First-principles data

With r2SCAN+rVV10, we obtain for the (010) surface of VTa₂O₆ (C2/m) (7.4 Å film) an electron affinity χ of 2.48 eV. With r2SCAN meta-GGA, we obtain for the (100) surface of Ag₅F₄Br (I4/m) (7.8 Å film) (remark: doubtful: the cells may differ in a second way, such as a distortion that only some of them made, so their differences needn't come from the stated change) an electron affinity χ of 4.86 eV. Calculations on a neutral Zn-on-Sn antisite (site 2 of 4) in a sheet of MgSn4ZnO6 (36-atom cell) with r2SCAN+D3(BJ) (remark: doubtful) yield an electron affinity χ of 2.65 eV. Calculations on a nanosheet of ZnLiCl₃ (Cmc2₁) (1 layer) with vdW-DF3-opt2 yield an electron affinity χ of 3.38 eV. With DFT (PBEsol), we obtain for the (112̄0) surface of AlGaInAs₃ (P3m1) (6.2 Å film) an electron affinity χ of 4.83 eV. With DFT (PBEsol), we obtain for the (110) surface of In3P2Sb (Cmc21) (8.4 Å film) an electron affinity χ of 3.87 eV. Calculations on the (100) surface of ordered Ge₀.₂₅Si₀.₇₅ (Pmmn) (5.8 Å film, hydrogen-capped) with DFT (PBEsol) yield an electron affinity χ of 3.36 eV. Calculations on the (110) surface of GaPt₂Ti₂Sb (I4̄2d) (10.7 Å film) with HSE12s yield an electron affinity χ of 4.09 eV. With HISS+SOC, we obtain for the (010) surface of Pb3Sn2S2Te3 (Cm) (8.7 Å film) an electron affinity χ of 3.83 eV. With r2SCAN meta-GGA, we obtain for the (100) surface of AgCd2AlS4 (I-42m) (5.7 Å film) an electron affinity χ of 4.51 eV. Calculations on the (001) surface of VLuO₄ (P2/c) (5.1 Å film) with DFT (PBEsol) yield an electron affinity χ of 4.56 eV. With HSE06@PBE, we obtain for a nanosheet of ordered WS₁.₅Se₀.₅ (P2₁/m) (2 layers) an electron affinity χ of 3.30 eV. Calculations on the (010) surface of ordered Cd₀.₈Zn₀.₂S₀.₆Se₀.₄ (Cm) (8.2 Å film) with DFT (PBEsol) yield an electron affinity χ of 4.24 eV. Calculations on the (100) surface of Cs2SnCl3Br (I4mm) (11.0 Å film) with HSE06 hybrid DFT yield an electron affinity χ of 2.10 eV. Calculations on a neutral C monovacancy in a sheet of CuNiC₄N₄ (20-atom cell) with DFT (PBEsol) yield an electron affinity χ of 5.92 eV. With DFT (PBEsol), we obtain for the (001) surface of IrCs₂OCl₅ (Cmcm) (4.3 Å film) an electron affinity χ of 5.22 eV.